Simulation summary

Crystal, Functional, Plasma energy in r2SCAN [eV], Resistivity at 300 K of a square wire 8 nm wide in r2SCAN [μΩ cm], Phonon-limited resistivity at 77 K by Ziman's formula in r2SCAN [μΩ cm], Rise of the phonon-limited resistivity with temperature at 300 K in r2SCAN [% per K], Drude lifetime of the electrons at 300 K in r2SCAN [fs], Ratio of the highest to the lowest resistivity by direction in r2SCAN
C11b Ti2Pd, DFT-r2SCAN, 4.60, 26.0, 2.35, 0.37, 15.0, 1.44